First-principles data

When an O atom (bonded to 1 In and 2 Ga; 2.99 Å from the defect) at an O vacancy (charge +2; the missing O was bonded to 1 Ga and 3 Zn; nearest metals Zn at 2.1 Å, Zn at 2.6 Å, Zn at 2.7 Å, Ga at 2.9 Å and In at 3.5 Å) in amorphous InGaZnO4 is calculated with LAK on r2SCAN geometries (remark: such values missed their lab check; a learned potential made the glass), the C_Q (e²qQ/h) of ¹⁷O is 5.55 MHz. When the first transition state in the aqueous cleavage of the Si-C bond of Si(CH2SiH3)2(OH)-CH2SiH3 (a cluster model of SiC or SiCO) by HF (3 further explicit waters, etchant at 1 mol/L, dissociative path; at this point: H transfer) is calculated with ωB97M-V/SMD//B3LYP-D4, the Si-C Wiberg bond order (bond to the leaving group) is 0.54, the IAO partial charge of the central Si is 1.63 e and the leaving C atom charge (IAO) is -1.09 e. We ran r2SCAN + Kubo-Greenwood on PBEsol geometries on C atoms randomly occupying interstitial sites in CuAl₂ (I4/mcm) (6.2 per 100 lattice sites, atoms at rest, averaged over directions) (remark: not checked against measurements) and found that its ρ_res is 58.3 uOhm cm and its ρ_res/c (c = defect concentration) is 9.4 μΩ cm per % of sites. We ran r2SCAN+rVV10 on a freestanding (110)-oriented monoclinic HfO₂ (P21/c) thin film with a thickness of 8 cation layers (with 1 × (O replaced by 2 F) on each face per 38 Å² cell) (remark: the same calculation in HSE06 missed its lab check; the k-mesh can miss a band edge) and found that its E_vac − E_VBM(bulk) averaged over both surfaces is 8.48 eV. When the H-Mg pair (Hᵢ–Mg_Si) in alpha-quartz SiO₂ (charge 0, spin 1/2, about C1 symmetry, nucleus: H with 1 O at 0.97 Å, part of the defect, 2.61 Å from the atom with the most spin) is calculated with DD-PBE0 on HSE06 geometries, the isotropic component of the ¹H hyperfine tensor is 0.08 MHz, the ¹H dipolar hyperfine coupling T (A∥ = a_iso + 2T) is 2.30 MHz and the local spin population from Voronoi analysis is -0.002 electrons. When Ge (Fd-3m) with As on 1.85% of the Ge sites (8.1×10²⁰ cm⁻³) (periodic array of neutral dopants, at the undoped r2SCAN lattice, no spin-orbit coupling, conduction band edge taken at L) is calculated with TASK on r2SCAN geometries (remark: not checked against measurements), the conduction valley offset ΔEΓ from the band edge (undoped host) is -0.077 eV, the Δ-valley energy at 0.81 Γ–X relative to the CBM (undoped) is 0.439 eV and the (EΔ − Ec)_doped − (EΔ − Ec)_undoped for the conduction valley at k = 0.81 ΓX is 0.065 eV. When the Na interstitial (Naᵢ) in As₂Se₃ (C2/m) (with the pure elements as reservoirs) is calculated with HSE06 (remark: a lower state may be missing; not checked against measurements), the defect formation energy with EF halfway between the VBM and CBM is -1.35 eV, the favored charge state for the Fermi level at the gap center is 1 e and the energy of formation for net charge +1 with the electron chemical potential at the VBM is -1.86 eV. We ran optB88-vdW//rev-vdW-DF2 on cyclo[CH(SiCl3)CHCHCHCH] adsorbed on Sc/Si-terminated ScSi(010) (axes c < a < b) (remark: the same calculation in rev-vdW-DF2 missed its lab check on binding energies; some starts fell apart, so it may be short-lived) and found that its free energy of adsorption with harmonic vibrational contributions at 200 °C and 10 Pa is -0.70 eV, its free energy of adsorption with harmonic vibrational contributions at 300 °C and 10 Pa is -0.42 eV and its free energy of adsorption with harmonic vibrational contributions at 400 °C and 10 Pa is -0.15 eV. When an ordered monolayer of the phosphonic acid C11H25O3P (R-PO(OH)2 → RPO3H* + H*, R = undecyl, H* on a surface anion) on bare (101) surface of anatase TiO₂ (3.45 molecules per nm², 2 per cell) is calculated with rev-vdW-DF2 (remark: not checked against measurements), the ΔE_rxn per molecule (vs uncoated surface + gas, negative if favourable) is -2.96 eV and the SAM formation energy per area vs the unfunctionalized surface and gas-phase precursor (favorable when negative) is -10.2 eV/nm². We ran LAK on r2SCAN geometries on an O atom (bonded to 1 In and 3 Zn; 2.55 Å from the defect) at an O vacancy holding one H (charge -1; as H on metal; the missing O was bonded to 1 In and 3 Zn; nearest metals Zn at 1.5 Å, Zn at 2.0 Å, Zn at 2.1 Å, In at 2.1 Å and In at 3.5 Å) in In-Zn-O in the amorphous phase (In:Zn at. ratio 1:3) (remark: such values missed their lab check; a learned potential made the glass; it may ionize in a larger cell; metals trap two of the electrons, and in HSE06 such forms are almost never as stable as charge +1) and found that its C_Q (e²qQ/h) of ¹⁷O is 2.95 MHz. We ran binary-encounter-Bethe (BEB) theory on Hartree-Fock orbitals with an ωB97M-V threshold on gaseous RuMeCl (name: chloro(methyl)ruthenium) (remark: not checked against measurements; Hartree-Fock's electronic state may differ from DFT's; a ground state's spin is unsure) and found that its peak value of the total electron ionisation cross-section Q_ion is 11.0 Å² and its electron energy at the ionization cross section maximum is 73 eV. When the splitting of a free MoHCl₄ molecule into neutral MoHCl₃ and Cl fragments is calculated with B2GP-PLYP-D3(BJ)//ωB97X-D3(BJ) (remark: not checked against measurements), the ΔE_diss(0 K) is 2.40 eV. When AlN(10-10), with one NH2 on each top Al and one H on each top N, after adsorbing 2.2 HF per nm² (0.93 nm² cell) is calculated with HSE06//r2SCAN+rVV10, the Ev of the slab's upper half relative to E_vac is -6.02 eV and the lowest unoccupied eigenvalue of the upper half of the slab, aligned to the vacuum level is -0.90 eV. We ran transition-state theory on r2SCAN+rVV10 on the reaction MoCl5 → MoCl4* + Cl* at a full inhibitor layer of thiophene (bound by thiophene → C4H3S* + ½ H2; 3.9 per nm²), less one molecule per cell, on clean TiN(100) surface (1.78 nm² cell, gas at 10 Pa) (remark: not checked against measurements; its electronic state is in doubt; the product can fall back, so it assumes a further step that takes 1 s; with estimated vibrations) and found that its base-10 logarithm of the per-site net rate in s⁻¹ at 250 °C, assuming no competing reactions is 3.9, its base-10 logarithm of the per-site net rate in s⁻¹ at 400 °C, assuming no competing reactions is 3.3 and its base-10 logarithm of the per-site net rate in s⁻¹ at 550 °C, assuming no competing reactions is 2.8. When tetrakis(ethylmethylamido)hafnium adsorbed on a full inhibitor layer of acetylacetone (enol) (bound by Hacac → C5H7O2* + ½ H2; 2.7 per nm²) on clean (111) surface of copper (1.48 nm² cell) is calculated with transition-state theory on optB88-vdW//r2SCAN+rVV10 (remark: not checked against measurements; the inhibitors move aside, over an unknown barrier; with estimated vibrations), the Ea(molecular desorption, 250 °C) in the Arrhenius rate law is 1.45 eV, the lg(k_des/s⁻¹), molecular desorption, T = 150 °C is 3.9, the lg(k_des/s⁻¹), molecular desorption, T = 250 °C is 7.2 and the lg(k_des/s⁻¹), molecular desorption, T = 350 °C is 9.4. We ran r2SCAN+rVV10 on the reaction Si-N + H2 → Si-H + H-N of one molecule with one Si-N bond in SiBCN (amorphous, 8 at% H, model formula Si₂₈B₂₄N₅₄C₈H₁₀) (at one 1.74 Å bond picked as typical, with the attacked Si bonded to 4 N, and the leaving N to 1 B and 2 Si at angles of 116° and 121° to the bond) (remark: the glass is a bond-switching model; other bonds change too; this glass's gap and easiest reactions may be those of defects; the attacked bond doesn't fully break) and found that its zero-point correction to ETS, with the free gas and the empty glass as reference is 0.14 eV and its zero-point energy correction to the reaction energy (relative to the free gas and the empty glass) is 0.28 eV. When Ir (Fm3̄m) (in biaxial tension in (110), equal strains in the plane, free along its normal) is calculated with r2SCAN, the stiffness of the softest long-wavelength acoustic mode at 4% biaxial strain is 141.4 GPa and the stiffness of the softest long-wavelength acoustic mode at 6% biaxial strain is 119.8 GPa. When interstitial O in non-crystalline In-Ga oxide of metal ratio In:Ga = 1:2 (charge 0, as a peroxide ion, with O bonded to Ga at 1.83 Å, In at 2.26 Å, and O bonded to In at 2.14 Å, In at 2.45 Å) is calculated with r2SCAN (remark: a learned potential made the glass), the oxygen–oxygen bond length is 1.498 angstrom, the highest defect-mode frequency in the harmonic, fixed-host approximation is 849 1/cm and the Bader charge averaged over those O atoms is -0.70 e. We ran PBEsol on 1212-type TlSr₂CaCu₂O₇ (r2SCAN structure) and found that its product of bulk resistivity and electron mean free path for current along a, with constant mean free path is 26.2 ×10⁻¹⁶ Ω m², its (ρ₀λ)_c, constant mean free path is 217 ×10⁻¹⁶ Ω m² and its ρλ (constant λ, from direction-averaged σ) is 37.1 ×10⁻¹⁶ Ω m². We ran r2SCAN+rVV10 on GaEt3 adsorbed on bare Ru(0001) (coverage 0.99 per nm², intact) (remark: at best metastable, as a reacted form is lower in r2SCAN+rVV10) and found that its surface distortion energy is 0.22 eV, its adsorbate preparation energy is 0.64 eV, its interaction energy of the strained adsorbate and surface in the distortion/interaction analysis is -3.18 eV and its ΔEc,nl on adsorption (nonlocal dispersion term) is -0.94 eV. We ran r2SCAN on an O atom (bonded to 2 In and 1 Zn; 3.77 Å from the defect) at interstitial H (charge +1; as a hydroxyl; nearest metals Zn at 2.3 Å, In at 2.6 Å, In at 2.7 Å, In at 2.9 Å and In at 2.9 Å) in a-InGaZnO (In:Ga:Zn = 2:1:1) (remark: such values missed their lab check; a learned potential made the glass) and found that its C_Q (e²qQ/h) of ¹⁷O is 2.79 MHz and its electric-field-gradient (EFG) asymmetry η is 0.28. We ran RPBE//rev-vdW-DF2 on the reaction 2 Ir(CH2CHCH2)(CO)3(g) + 11 AlH3(N(CH3)3)(g) → Ir2Al9(s) + 2 AlH2(CH2CHCH2)(g) + 11 N(CH3)3(g) + 6 CO(g) + 29/2 H2(g) (remark: this method missed its lab check, putting depositions too far uphill) and found that its reaction energy (electronic) is -2.72 eV, its reaction free energy at 200 °C with each gas at 1 bar is -16.05 eV, its reaction free energy at 300 °C with each gas at 1 bar is -18.60 eV and its reaction free energy at 400 °C with each gas at 1 bar is -21.16 eV. We ran transition-state theory on ωB97M-V//r2SCAN+rVV10 on the reaction O-H* + ZnMe2 → O-ZnMe* + CH4 (first ligand exchange) on hydroxylated bixbyite In₂O₃(111) surface with a bridging OH density of 3.4 nm⁻² (1.78 nm² cell) (remark: r2SCAN+rVV10 missed its lab check on barriers) and found that its log10(rate/s⁻¹) per free site from the gas at 1 Torr, 200 °C is 2.2, its log10(rate/s⁻¹) per free site from the gas at 1 Torr, 300 °C is 2.2, its log10(rate/s⁻¹) per free site from the gas at 1 Torr, 400 °C is 2.2, its log10 of the rate coefficient in s⁻¹ for the barrier crossing out of an intermediate at 100 °C is 0.4, its log10 of the rate coefficient in s⁻¹ for the barrier crossing out of an intermediate at 200 °C is 3.1 and its log10 of the rate coefficient in s⁻¹ for the barrier crossing out of an intermediate at 300 °C is 4.9. When Sb6 on S-deficient monolayer MoS₂ (freestanding, one S vacancy per 16 top S sites) (lowest form found, unreacted with the surface) is calculated with rev-vdW-DF2 (remark: the same calculation in r2SCAN+rVV10 missed its lab check), the per-atom atomisation energy of the adsorbed cluster into gas-phase atoms, leaving the clean slab is 2.80 eV.